Computed values

adsorbed NO on the Co/Si-terminated (100) surface of CoSi, lateral cell area: 1.17 nm² by RPBE//rev-vdW-DF2 (remark: not checked against measurements; lies above a mixture of thinner and denser layers in rev-vdW-DF2) -> mean adsorption energy per adsorbate (negative if bound) (11.1 per nm²) -0.96 eV, mean adsorption energy per adsorbate (negative if bound) (11.9 per nm²) -0.85 eV
wurtzite AlN containing 33.3 at.% lutetium relative to total cations, (0001) epitaxial film, +3% biaxial strain, alloy modeled by one Al₃₂Lu₁₆N₄₈ SQS by DFT-LDA (remark: not checked against measurements) -> lattice constant a 3.389 Å, lattice constant c 4.853 Å